DFT results

Co3Ag3Cu3In2Pd (P3m1) was studied in MS2 (remark: doubtful: it includes the strain energy of another functional's geometry), where its ΔE_mix vs. P3m1 CoAgCuIn and P3m1 CoAgCuPd equals -37.27 meV per atom.
Within MS2, Pd2InCu3Ag3Co3 (No. 156) (remark: doubtful: it includes the strain energy of another functional's geometry) is found to have a ΔE_mix vs. P3m1 CoAgCuIn and P3m1 CoAgCuPd of -44.28 meV per atom.